First-principles data

crystal & space group & method & shear modulus G [GPa] & Young's modulus (Y) [GPa] \\
\hline
Ni5SbS2 & I4/mmm & r²SCAN & 23 & 59 \\
Cu1 In1 Mn1 O4 & P2/m & r2SCAN+U & 55 & 148 \\
ScMg3W6Si8 & P1 & r²SCAN & 85 & 219 \\
B2 Hf1 Ru1 & Pnma & r²SCAN & 138 & 351 \\
Co5 Ge1 & C2/m & r²SCAN & 87 & 225 \\
Hf1 La3 Li1 O9 Ti1 & P2$_1$/c & r²SCAN & 73 & 183 \\
Ba1 Bi2 Ti2 & I4/mmm & r²SCAN & 22 & 55 \\
Ag4 Cu5 O10 & P$\bar{1}$ & r²SCAN & 18 & 49 \\
Cu4 O8 Sr1 Y3 & R$\bar{3}$m & r²SCAN & 28 & 78 \\
FePd2Au & P4/mmm & r²SCAN & 66 & 177 \\
Cr1 Ga1 N1 V1 & Pnma & r²SCAN & 113 & 273 \\
ZrS3 & P21/m & r2SCAN+rVV10 & 26 & 65 \\